Compound & Symmetry & Theory & Mass per unit volume [g/cc] & Energy relative to competing phases [meV per atom] \\
\hline
Mn2CrCl6 & Pnnm, No. 58 & r2SCAN+U+rVV10 & 3.13 & 20 \\